Simulation summary

1. double perovskite NiMnIn2O6 (010), slab thickness = 8.0 Å: PBEsol+U electron affinity 5.20 eV
2. trirutile-type nickel tantalate (001), slab thickness = 18.0 Å: WC electron affinity 5.95 eV